Simulation summary

CoPtSi2 [Pmc21] | GGA-PBEsol | average volume per atom: 13.1 Å3/atom
Fe2Mo2O7 [#43] | r²SCAN | theoretical gap between occupied and unoccupied bands at the sampled k-points (may overestimate the band gap, reported as 0 below 0.1 eV): 0.35 eV